Simulation summary

Mo(NMe2)4 adsorbed on amorphous Si3N4 with 4.3 NH2 and 4.3 NH per nm², coverage 0.86 per nm², intact; r2SCAN+rVV10 (remark: partly dissociated, with a bond stretched by over 18%; one small patch, and a learned potential made the glass; the surface is metastable, as it has a lower form; a bond of the surface opens); d_min(Mo_ads-N_surf): 2.33 Å; d_min(N_ads-Si_surf): 1.82 Å; largest change in molybdenum-nitrogen bond length on adsorption: 0.361 Å; largest change in carbon-nitrogen bond length on adsorption: 0.025 Å; largest change in carbon-hydrogen bond length on adsorption: -0.013 Å
the gas-phase reaction BMe2(dmp) → BMe2 + dmp, dmp: 3-dimethylaminopropyl; a collision-limit estimate on CCSD(T)//PBE0-D3(BJ) (remark: not checked against measurements); upper-bound log10 k(p→∞) at 200 °C, with k in s⁻¹: -31.5; upper-bound log10 k(p→∞) at 300 °C, with k in s⁻¹: -22.1; upper-bound log10 k(p→∞) at 400 °C, with k in s⁻¹: -15.4
a Si vacancy near the interface of pseudomorphic Si0.5Ge0.5 on Si(001), 2.0 Å into the Si from interface 1, at a site bonded to 4 Si; r²SCAN (remark: one site in one model; one charge is only metastable; a nearby site is lower; a lower state of another sort isn't counted; the same calculation in HSE06 missed its lab check); thermodynamic charge-state transition energy (+2/+1) from the valence band top of Si0.5Ge0.5: -0.46 eV; thermodynamic charge-state transition energy (+1/0) from the valence band top of Si0.5Ge0.5: -0.34 eV
aqueous cleavage of the Si-O bond of Si(OH)3-OH by water (helped by H3PO4), associative pathway, 3 additional explicit waters, etchant concentration 1 mol/L; ωB97M-V/SMD//B3LYP-D4 (remark: this method missed its lab check); electronic energy of the reactant complex relative to the isolated reactants: -46.7 kJ mol⁻¹; electronic energy of the first transition structure (Si–O formation accompanied by 2 H transfers) measured from the reactants at infinite separation: 6.3 kJ mol⁻¹; electronic energy of the first intermediate (adduct) relative to the separated reactants: 0.3 kJ mol⁻¹; Eel(TS2, H transfer) − Eel(separated reactants): 3.8 kJ mol⁻¹; electronic energy of the second reaction intermediate (adduct) measured from the reactants at infinite separation: -7.4 kJ mol⁻¹; electronic energy of TS3 (Si-O bond cleavage) relative to the separated reactants: -4.2 kJ mol⁻¹
Si(100) (2×1) reconstructed surface with every dimer atom capped by one H, tetrakis(dimethylamido)molybdenum adsorbed, cell footprint 1.18 nm²; transition-state theory on r2SCAN+rVV10 (remark: not checked against measurements; an electron probably moves on adsorption); Arrhenius activation energy of molecular desorption at 250 °C: 0.61 eV; log10 of the prefactor of molecular desorption in s⁻¹ at 250 °C: 18.2; log10 of the first-order rate constant for molecular desorption in s⁻¹ at 150 °C: 11.0; log10 of the first-order rate constant for molecular desorption in s⁻¹ at 250 °C: 12.4
dissociation of adsorbed CH3CHCH into adsorbed CH3CCH and an adsorbed H atom on Si-terminated MnP-type RhSi(011) (axes b < a < c); optB88-vdW//rev-vdW-DF2 (remark: the same calculation in rev-vdW-DF2 missed its lab check); energy barrier for the surface reaction from the adsorbed initial state: 1.17 eV
amorphous In-Ga-Zn-O (In:Ga:Zn = 3:1:1), O atom (neighbours Ga at 1.81 Å (which has 4 O), In at 2.07 Å (5 O), In at 2.14 Å (6 O)), pristine structure from quench run 2; r²SCAN (remark: not checked against measurements; a learned potential made the glass); O 1s binding energy shift in the initial-state approximation, relative to the O mean in the pristine film: 0.18 eV
gaseous Mo(CO)3(PH3)⁺, doublet, cation of: tricarbonyl(phosphine)molybdenum; B2GP-PLYP-D3(BJ)//ωB97X-D3(BJ); ΔEel(doublet → quartet): 0.45 eV
amorphous In-Ga-Zn-O (In:Ga:Zn = 2:1:1), Zn atom (neighbours O at 1.95, 1.95 and 2.14 Å; nearest metal In at 2.77 Å; 1.69 Å from the defect) with the most spin in its sphere at an O vacancy (charge +1; the missing O was bonded to 1 In, 1 Ga and 1 Zn; nearest metals Zn at 1.7 Å, Ga at 2.0 Å, In at 2.2 Å, Ga at 2.8 Å and Zn at 3.5 Å); r²SCAN (remark: a learned potential made the glass; it may ionize in a larger cell; this form is never the stable one in HSE06); s-channel spin population in the atom's projector augmented-wave sphere: 0.101 electrons; on-site p spin magnetisation within the PAW radius: 0.074 electrons; d spin density integrated over the atom's PAW sphere: -0.008 electrons
AlN(0001) fully covered by NH2 and NH3 in a 3:1 ratio, one per top Al site, reaction N-H* + HfI4 → N-HfI3* + HI, at a gas pressure of 10 Pa, in a 1.00 nm² simulation cell; transition-state theory on rev-vdW-DF2//r2SCAN+rVV10 (remark: this method missed its lab check on sticking probabilities; the adsorbed by-product has given its proton to another atom; the polar slab has an unscreened field); log10 of net reaction events per site per second at 150 °C, disregarding competing reactions: 4.0; log10 of net reaction events per site per second at 250 °C, disregarding competing reactions: 3.9; log10 of net reaction events per site per second at 350 °C, disregarding competing reactions: 3.8; log10 of net reaction events per site per second at 450 °C, disregarding competing reactions: 3.2
amorphous Al2O3 with 7.2 OH per nm², reaction O-H* + MoO2Cl2 → O-MoO2Cl* + HCl at a full inhibitor layer of bis(dimethylamino)dimethylsilane (bound by SiMe2(NMe2)2 + H* → SiC4H12N* + C2H7N; 1.8 per nm²), less one molecule per cell,, 1.11 nm² cell; optB88-vdW//r2SCAN+rVV10 (remark: not checked against measurements; one patch of a glass that a learned potential made; the slab has a lower form); ETS relative to the separated reactants: -0.74 eV; activation barrier relative to the adsorbed state: 0.65 eV; final-state energy with products adsorbed, relative to reactants at infinite separation: -1.32 eV; overall reaction energy, separated reactants to separated products: -0.80 eV
free-standing (100) slab of antipolar orthorhombic (Pbca) HfO2 with 3 cation layers, 10.0 x 5.2 x 5.0 Å reference cell for hkl, uncovered surfaces; r2SCAN on r2SCAN+rVV10 geometries (remark: not checked against measurements); bulk energy of the parent phase with respect to monoclinic P21/c bulk: 44.1 meV per cation
P21/c ZrO2 with 6.25% of the cations replaced by Ga and 6.25% by Ta, cell and ions relaxed to zero stress, single Zr28Ga2Ta2O64 SQS cell; HSE; tr(ε^S)/3 (static, relative): 19.8; smallest principal static relative permittivity, strain-clamped: 16.6; second-largest principal static permittivity at constant strain: 20.5; ε_max^S (static, largest principal value): 22.2
threefold-coordinated Ge atom with one dangling bond and three Ge neighbours, near the interface between Al2O3 and Ge(001), 0.3 Å into the Ge from interface 1, the upper (001) face of Ge against Al2O3, Fermi level at the VBM of Ge, against H2 molecules; HSE (remark: one site in one model; includes a wider rearrangement of the stack; not checked against measurements); defect formation energy at charge +1, measured from the H-passivated configuration of the site: -1.01 eV
bare Ru(0001) surface, reaction Ti(NMe2)4 → C8H23N4Ti* + H* (by C-H scission; Ti(NMe2)4 = tetrakis(dimethylamido)titanium), at a gas pressure of 10 Pa, in a 1.01 nm² simulation cell; transition-state theory on optB88-vdW//r2SCAN+rVV10 (remark: r2SCAN+rVV10 missed its lab check on sticking probabilities; crowded by its periodic images); log10 of net reaction events per site per second at 150 °C, disregarding competing reactions: 4.2; log10 of net reaction events per site per second at 250 °C, disregarding competing reactions: 4.2; log10 of net reaction events per site per second at 350 °C, disregarding competing reactions: 4.1; log10 of net reaction events per site per second at 450 °C, disregarding competing reactions: 4.1
aqueous half-reaction [Cr(OH)(H2O)5]²⁺ + e⁻ ⇌ [Cr(OH)(H2O)4]⁺ + H2O; ωB97M-V/C-PCM//B3LYP-D4 with no outer waters and a literature proton hydration energy (remark: the same calculation in ωB97M-V/SMD missed its lab check); standard reduction potential vs. SHE: 0.14 V
substitutional ruthenium impurity on a host site 0.7 Å below the stepped (211) face of rhodium; rev-vdW-DF2; Ru height above the topmost atoms of the clean surface: -0.78 Å; distance of Ru from the ideal lattice position: 0.07 Å; Ru–Rh NN distance: 2.59 Å; Bader charge of the ruthenium atom: 0.20 e; largest atomic displacement in the host lattice: 0.03 Å
complex of MoClF4 with SiH2ClF formed when MoF5 and SiH2Cl2 exchange ligands in the gas phase, spin multiplicity 2; ωB97M-V//ωB97X-D3(BJ) (remark: not checked against measurements); relative enthalpy at 298 K (vs. separated reactants): -71.9 kJ mol⁻¹
the reaction cyclo[CCHCHCHCHCH]* → CHCHCHCHCCH* on Mo(111); rev-vdW-DF2; C–C separation in the transition state of the bond undergoing scission: 2.07 Å; rigid-slab imaginary frequency at the first-order saddle point, given as a positive number: 407 cm⁻¹; net atomic Bader charges summed over the adsorbate in the transition state: -1.85 e; ΔE_ZPE‡ for the forward reaction: -0.07 eV
cubic (B1) Al0.75Sc0.25N with 6.25% Zn on the cation sublattice and 2.08% compensating vacancies on the N sublattice, cell and ions relaxed to zero stress, single Al33Sc12Zn3N47 SQS cell; HSE06 on r2SCAN+rVV10 geometries (remark: not checked against measurements); VBM position with the wurtzite VBM as zero, anion-aligned: 0.97 eV; E_CBM − E_CBM(wurtzite), aligned at the anions: -0.05 eV
tetragonal PbTiO3 in P4mm, Nb_Ti, growth conditions chosen to minimise the dopant's formation energy, chemical potentials of -3.69 eV (Nb) and -4.66 eV (Ti) referenced to the elements; r2SCAN with HSE06 band edges (remark: not checked against measurements); formation energy in the +1 charge state with the Fermi level at the valence band maximum: -1.80 eV; defect formation energy E^f for a mid-gap Fermi level: -0.28 eV
Li2AuGe in F-43m, r2SCAN structure; LAK; ρλ at constant λ: 11.0 ×10⁻¹⁶ Ω m²
the gas-phase protolysis SiHCl3 + N2H4 → SiHCl2NHNH2 + HCl; ωB97X-D3(BJ); entropy of activation at 298 K with respect to the free reactants (singlet channel, 1 bar standard state): -162.4 J/(mol K); vibrational zero-point component of Δ‡H on the singlet PES referenced to the separated reactants: 1.0 kJ mol⁻¹
In(NMe2)3 adsorbed on hydroxylated wurtzite ZnO(10-10), with 3.0 terminal OH, 3.0 bridging OH and 3.0 H2O per nm², 0.75 intact molecules per nm²; HSE06-D3//r2SCAN+rVV10 (remark: not checked against measurements; counts from the monomer, though the vapour can be largely dimers; at best metastable, as a reacted form is lower in r2SCAN+rVV10; a bond of the surface opens); adsorption energy (negative if bound): -1.82 eV